elementary step Al(CH3)ClF* → Al(CH3)Cl* + F* at the Al/Ru-terminated (110) surface of RuAl by rev-vdW-DF2 (remark: this method missed its lab check; no saddle was found on the path; the top lies below the separated reactants or products) → energy of the proposed path's top above the adsorbed reactant 0.54 eV, energy of the proposed path's top relative to the gas-phase reactant -1.41 eV
Si2H6* dissociation to 2 SiH3* on the Si termination of NiSi2(111), precovered with 9.5 Cl per nm², simulation cell of 1.15 nm² in the surface plane by optB88-vdW//rev-vdW-DF2 (remark: the same calculation in rev-vdW-DF2 missed its lab check on clean surfaces' barriers; the surface itself rearranges; the layer rearranges into a higher form than its reference, and a lower one may exist; no saddle, and the path may rise further) → energy of the proposed path's top above the adsorbed reactant 3.49 eV, energy of the proposed path's top above the separately adsorbed products 2.47 eV, energy of the proposed path's top relative to the gas-phase reactant 3.11 eV
HCl* → Cl* + H* elementary step on the (10-12) facet of NbSi2 (Si termination, 13.7 O/nm² precoverage), simulation cell of 1.53 nm² in the surface plane by rev-vdW-DF2 (remark: this method missed its lab check on clean surfaces' barriers; the surface itself rearranges; the layer rearranges into a lower form than its reference; an adsorbed state may be short-lived; only a state on top of the layer, and a chemisorbed one may have been missed; the layer has a lower arrangement that the search missed; counts from the reactant's rearranged layer; the top may be too high, as its layer is in a higher form than the reactant's; may include a further rebuilding of the surface; a lower path, on which other bonds change too, may exist; no saddle, as the path falls straight to the products) → energy of the proposed path's top above the adsorbed reactant 0.11 eV
reaction Mo(CH2CHCH2)Cp(CO)2* → MoCp(CO)2* + CH2CHCH2* on Mo(110) precovered with 9.1 NH per nm², simulation cell of 1.75 nm² in the surface plane by RPBE//rev-vdW-DF2 (remark: the layer has a lower arrangement that the search missed; the layer rearranges into a higher form than its reference, and a lower one may exist; the barrier may be far too high, as the top wasn't joined to the reactant; no saddle, as the path falls straight to the products; the reactant is unbound in this method, so this means little) → energy of the proposed path's top above the adsorbed reactant 0.41 eV
elementary step IrCl(CO)3* → Ir(CO)3* + Cl* on B-covered Ir(111) with 21.3 preadsorbed B atoms per nm², simulation cell of 1.03 nm² in the surface plane by optB88-vdW//rev-vdW-DF2 (remark: the same calculation in rev-vdW-DF2 missed its lab check on clean surfaces' barriers; the surface itself rearranges; an adsorbed state may be short-lived; the layer rearranges into a higher form than its reference, and a lower one may exist; the search may have missed a lower arrangement of the layer; no saddle, as the path falls straight to the products) → energy of the proposed path's top above the adsorbed reactant 0.14 eV
the reaction Co(iPr-dad)2* → Co(iPr-dad)* + iPr-dad* on Co/Si-terminated CoSi(100) precovered with 2.6 CH3 per nm², 1.56 nm² cell, iPr-dad: 1,4-diisopropyl-1,4-diazabutadiene by r2SCAN+rVV10//rev-vdW-DF2 (remark: the same calculation in rev-vdW-DF2 missed its lab check on clean surfaces' barriers; the energy of spin polarization is rev-vdW-DF2's; the program warned about an electronic state; no saddle, and the path may rise further; the slab's lower magnetic state isn't used; may be off by tenths of an eV, from the treatment of spin) → energy of the proposed path's top above the adsorbed reactant 2.02 eV
reaction Al(CH3CH(CH2)CH3)2(Me-amd)* → Al(CH3CH(CH2)CH3)2* + Me-amd* on Al/Cu-terminated η2-CuAl(001) (axes b < c < a), Me-amd: N,N'-dimethylacetamidinate by rev-vdW-DF2 (remark: this method missed its lab check; no saddle, as the path falls straight to the products; the top lies below the separated reactants or products) → energy of the proposed path's top above the adsorbed reactant -0.02 eV, energy of the proposed path's top relative to the gas-phase reactant -2.03 eV
the reaction Si2H6* → SiH3SiH2* + H* on Si-terminated TiSi(210) (axes b < c < a) by rev-vdW-DF2 (remark: this method missed its lab check; an adsorbate has partly split; the barrier may be far too high, as the path may not begin at the reactant's lowest pose; no saddle, as the path falls straight to the products) → energy of the proposed path's top above the adsorbed reactant 0.32 eV
splitting of chemisorbed MoO2I2 into adsorbed MoO2I and an iodine adatom on Si-terminated Mo5Si3(110) by optB88-vdW//rev-vdW-DF2 (remark: the same calculation in rev-vdW-DF2 missed its lab check; close to its periodic image, so may depend on the cell's size; it probably has a faster way to split; no saddle, as the path falls straight to the products) → energy of the proposed path's top above the adsorbed reactant 0.22 eV, energy of the proposed path's top relative to the gas-phase reactant -3.13 eV
reaction Al(N(CH3)2)(EtCp)* → Al(N(CH3)2)* + (EtCp)* on Al-terminated NiAl(100) by optB88-vdW//rev-vdW-DF2 (remark: the same calculation in rev-vdW-DF2 missed its lab check; an adsorbate's ring lies on the surface, and has nearly left its metal; the barrier may be far too high, as the top wasn't joined to the reactant; no saddle, as the path falls straight to the products) → energy of the proposed path's top above the adsorbed reactant 0.84 eV
the reaction WCl6* → WCl5* + Cl* on Si-terminated tetragonal WSi2(112) precovered with 7.2 H per nm², 1.24 nm² cell by rev-vdW-DF2 (remark: this method missed its lab check on clean surfaces' barriers; the layer rearranges into a higher form than its reference, and a lower one may exist; a ligand has nearly left the adsorbed molecule; no saddle, and the path may rise further) → energy of the proposed path's top above the adsorbed reactant 0.21 eV
iodine loss from adsorbed SiI2N(CH3)2 (SiI2N(CH3)2* → SiIN(CH3)2* + I*) on the Mo/Si-terminated (110) slab of tetragonal MoSi2 by r2SCAN+rVV10//rev-vdW-DF2 (remark: the same calculation in rev-vdW-DF2 missed its lab check; an adsorbate has partly split; no saddle was found on the path) → energy of the proposed path's top above the adsorbed reactant 0.00 eV
SiI2N(CH3)2(ads) → SiIN(CH3)2(ads) + I(ads) on clean Si-terminated ZrSi2(021), axes c < a < b by r2SCAN+rVV10//rev-vdW-DF2 (remark: the same calculation in rev-vdW-DF2 missed its lab check; no saddle was found on the path; the top lies below the separated reactants or products) → energy of the proposed path's top above the adsorbed reactant -0.06 eV
Al(CH3)3* ⟶ Al(CH3)2* + CH3* on Al/Ir-terminated IrAl(110) with a prior CH3 areal density of 7.8 per nm², simulation cell of 1.02 nm² in the surface plane by rev-vdW-DF2 (remark: this method missed its lab check on clean surfaces' barriers; an adsorbed state may be short-lived; the surface itself rearranges; the layer rearranges into a higher form than its reference, and a lower one may exist; getting through the layer probably has a higher barrier; no saddle was found on the path) → energy of the proposed path's top above the adsorbed reactant 1.73 eV, energy of the proposed path's top above the separately adsorbed products 0.60 eV
the reaction RhCl* → Rh* + Cl* on Si-terminated MnP-type RhSi(011) (axes b < a < c) precovered with 7.6 Cl per nm², 1.58 nm² cell by RPBE//rev-vdW-DF2 (remark: the surface itself rearranges; the layer rearranges into a higher form than its reference, and a lower one may exist; the barrier may be too high, as the path starts above the reactants' lowest state; no saddle, and the path may rise further) → energy of the proposed path's top above the adsorbed reactant 2.73 eV
surface reaction O3_ads → O2_ads + O_ads on Rh(211) with 2.8 × 10¹⁴ cm⁻² of preadsorbed CH2CHCH2, simulation cell of 1.07 nm² in the surface plane by RPBE//rev-vdW-DF2 (remark: an adsorbed state may be short-lived; it may split as it lands; the layer rearranges into a higher form than its reference, and a lower one may exist; no saddle, as the path falls straight to the products) → energy of the proposed path's top above the adsorbed reactant 0.07 eV
Al(CH3)I* dissociation to Al(CH3)* + I* on the (110) face of Al-terminated D0₂₃ (ZrAl3-type) ZrAl3 by RPBE//rev-vdW-DF2 (remark: no saddle was found on the path; the top lies below the separated reactants or products) → energy of the proposed path's top above the adsorbed reactant -0.07 eV
reaction Co(tmeda)* → Co* + tmeda* on Si-terminated CoSi2(111) precovered with 2.7 Co per nm², 1.12 nm² cell, tmeda: tetramethylethylenediamine by RPBE//rev-vdW-DF2 (remark: the barrier may be far too high, as the path may not begin at the reactant's lowest pose; the barrier may be far too high, as the top wasn't joined to the reactant; no saddle, as the path falls straight to the products) → energy of the proposed path's top above the adsorbed reactant 0.87 eV, energy of the proposed path's top above the separately adsorbed products 0.90 eV
the reaction Al(Me-amd)(CH3)2* → Al(Me-amd)(CH3)* + CH3* on Al-terminated θ-CuAl2(001), Me-amd: N,N'-dimethylacetamidinate by RPBE//rev-vdW-DF2 (remark: the barrier may be far too high, as the top wasn't joined to the reactant; no saddle, as the path falls straight to the products) → energy of the proposed path's top above the adsorbed reactant 0.82 eV, energy of the proposed path's top relative to the gas-phase reactant 0.82 eV
surface reaction SiH2(CH3)2_ads → SiH(CH3)2_ads + H_ads on single-crystal Ni(111) by RPBE//rev-vdW-DF2 (remark: it probably has a faster way to split; no saddle was found on the path; the reactant is unbound in this method, so this means little) → energy of the proposed path's top above the adsorbed reactant 0.01 eV
reaction Ti(N(CH3)2)2Cl2* → Ti(N(CH3)2)2Cl* + Cl* on Si-terminated C49-TiSi2(021) (axes a < c < b) by optB88-vdW//rev-vdW-DF2 (remark: the same calculation in rev-vdW-DF2 missed its lab check; no saddle, as the path falls straight to the products) → energy of the proposed path's top above the adsorbed reactant 0.13 eV, energy of the proposed path's top relative to the gas-phase reactant -1.53 eV
SiH3N(CH3)2* → N(CH3)2* + SiH3* over NiSi(111) terminated by Ni and Si, acac precoverage 1.9 nm⁻², 1.54 nm² cell, acac: acetylacetonate by RPBE//rev-vdW-DF2 (remark: an adsorbed state may be short-lived; no saddle, and the path may rise further; the reactant is unbound in this method, so this means little) → energy of the proposed path's top above the adsorbed reactant 0.68 eV
the reaction cyclo[C(CH3)CH(Si)CHCHCH]* → (MeCp)* + Si* on Sc/Si-terminated ScSi(010) (axes c < a < b) by optB88-vdW//rev-vdW-DF2 (remark: the same calculation in rev-vdW-DF2 missed its lab check; no saddle, as the path falls straight to the products) → energy of the proposed path's top above the adsorbed reactant 0.09 eV
decomposition of adsorbed (CH3)2NNH2 to adsorbed N(CH3)2 and adsorbed NH2 on the Pt(111) surface by optB88-vdW//rev-vdW-DF2 (remark: the same calculation in rev-vdW-DF2 missed its lab check; no saddle was found on the path) → energy of the proposed path's top above the adsorbed reactant 0.57 eV, energy of the proposed path's top relative to the gas-phase reactant -1.20 eV